Simulation summary

hydroxylated m-HfO2(-111) surface (OH coverage: 2.3 nm⁻² terminal, 2.3 nm⁻² bridging), loss peak (mostly the O-H stretch of hydrogen-bonded OH bonded to two Hf) in the infrared difference spectrum (after less before, reacting groups only, field normal to the surface, 20 cm-1 line width) of the step O-H* + RuCp2 → O-Ru(C5H5)* + CpH, 1.3 nm² cell; r²SCAN+rVV10 (remark: not checked against measurements; the product may have lower forms); infrared intensity lost (per cell, as that of one line of the same height) 35 km/mol